Computed values

Compound & Space group & System & Method & Remark & Result \\
\hline
ZrSnPtS6 & P3m1 & zirconium-site indium, 1 of 4 replaced & MACE-MPA-0 (machine-learned potential) & doubtful: it includes the strain energy of another functional's geometry & energy of substitution 4.54 eV \\
(11-20)-oriented RuCoCu2Al6 surface & P3m1 & film thickness 6.1 Å & DFT-r2SCAN & - & surface energy σ 1.71 J/m2 \\
V3Te4Se2 & Cm & - & rMS-RPBEl & doubtful: it includes the strain energy of another functional's geometry & ΔH_mix relative to VTe2 (C2/m) and VSe2 (C2/m) 3.650 meV/atom \\
(11-20)-oriented V3Ru4Zn surface & R-3m & film thickness 10.5 Å & DFT-PBEsol & - & surface energy σ 2.78 J/m2 \\
NbNi2 & I4/mmm & neutral vacancy on the nickel sublattice, 27-site supercell & AM05 & - & near-Fermi-level density of states (DOS, window half-width ≈ 0.4 eV) 0.684 states/eV per atom \\
(010)-oriented Sr2SiO4 surface & Fddd & film thickness 5.1 Å & DFT-r2SCAN & - & IP 5.23 eV \\
La4GeAsS2 & P2/m & neutral germanium-on-arsenic antisite defect, 32-site supercell & DFT-r2SCAN & - & near-Fermi-level density of states (DOS, window half-width ≈ 0.4 eV) 0.251 states/eV per atom \\
(100)-oriented Ac4CoCl5 surface & Immm & film thickness 4.0 Å & DFT-HSE06 & - & calculated smallest direct gap 0.381 eV \\